Sr$_6$SiO$_8$ (Fm$\bar{3}$m) was studied in rigid-ion Morse (force field), where its longitudinal speed of sound in a polycrystal equals 5.619 km/s, its transverse speed of sound in a polycrystal equals 3.233 km/s and its elastic Debye temperature equals 417.8 K. AlScN$_2$ (P$\bar{4}$m2) (at 4.5 GPa) was studied in DFT-PBEsol, where its calculated band gap equals 2.01 eV.